Ca3GaN3 (P63/m) by DFT-HSE06 → theoretical band gap 1.9 eV
TlIn5Se7 (P21/m) by DFT-HSE06 → theoretical band gap 0.8 eV
PtCuSn2 (P-3m1) by DFT-r2SCAN → theoretical band gap 0.0 eV
ordered Cd0.8Zn0.2S (R3m) by DD-r²SCANH with spin-orbit coupling → theoretical band gap 2.7 eV
Cd5Ga2Se8 (I-4m2) by DFT-HSE06 → theoretical band gap 1.8 eV
In7OsV8O32 (C2/m) by DFT-HSE06 → theoretical band gap 1.5 eV
SrGeSe2 (P21/c) by an optimally tuned hybrid with spin-orbit coupling → theoretical band gap 2.4 eV
HfGe2 (Cmcm) by DFT-r2SCAN → theoretical band gap 0.0 eV; vs expt.: band gap = 0 eV (a metal, no gap)
Cu2HgIn2S5 (Cm) by DFT-HSE06 → theoretical band gap 0.8 eV
NbV15Si8O56 (R3) by DFT-HSE06 → theoretical band gap 3.9 eV
Li7TaO6 (R3) by DFT-HSE06 → theoretical band gap 6.2 eV
Cu2Mg28AlO28(AsO4) (Cmmm), no spin by r²SCANh → theoretical band gap 2.1 eV
Zn15NiV16O48 (P1) by r²SCAN+U → theoretical band gap 1.0 eV
ordered Ga0.5Al0.5N (P3m1) by DD-RSH-CAM with spin-orbit coupling → theoretical band gap 4.9 eV
FeGa2F9 (P-3m1) by HSEsol → theoretical band gap 5.3 eV
pyrochlore Hg2Nb2O7 by DD-r²SCANH with spin-orbit coupling → theoretical band gap 2.1 eV; vs expt.: band gap = 1.8 eV
CoGe3S8F48 (C2/m) by r²SCAN+rVV10 → theoretical band gap 1.0 eV
HgIn2Se3 (Pmma) by DD-r²SCANH with spin-orbit coupling → theoretical band gap 1.3 eV
BaP8 (P-1) by DFT-HSE06 → theoretical band gap 1.4 eV
Na2Hf(OH)6 (R-3) by DFT-HSE06 → theoretical band gap 6.5 eV
IrS4 (P21/m) by G0W0 with spin-orbit coupling → theoretical band gap 1.6 eV
alpha-GaO(OH) (Pnma), start: r²SCAN by GW (G0W0 from r²SCAN) → theoretical band gap 6.3 eV; vs expt.: GaO(OH) (α, Pnma): optical gap = 5.27 eV (direct allowed transition, sol-gel dip-coated film on quartz, UV-VIS absorption)
Mo27C (I4/mmm), no spin by DFT-r2SCAN → theoretical band gap 0.0 eV
La4OsSi5O18 (P1) by DFT-HSE06 → theoretical band gap 2.7 eV